AmAu4 (I4/mmm) by r²SCAN → n(Am 6d) per atom summed over filled states 2.1, DOS-weighted average of E − EF over occupied Am 6d states -3.50 eV, n(Am 5f) per atom summed over filled states 6.7, DOS-weighted average of E − EF over occupied Am 5f states -0.45 eV, n(Au 5d) per atom summed over filled states 9.7, DOS-weighted average of E − EF over occupied Au 5d states -4.29 eV